{"formula": "ordered SrSb0.5As2.5", "sg": "Cm, #8", "xc": "HISS", "remark": "doubtful", "direction-averaged hole mass mh (harmonic mean) [mₑ]": 0.449}
{"formula": "CdCN2", "sg": "R-3m, #166", "case": "-1% isotropic strain within the (0001) plane", "xc": "evGW0@r²SCAN", "calculated bandgap [eV]": 4.15}
{"formula": "GaSeI", "sg": "C2/m, #12", "case": "cell parameters taken from AlSeI", "xc": "LDA", "lowest optical phonon frequency at Γ (imaginary shown as negative) [cm^-1]": 27.85}
{"formula": "Hf2NbNi6Ga3", "sg": "Immm, #71", "xc": "r2SCAN", "calculated bandgap [eV]": 0.00}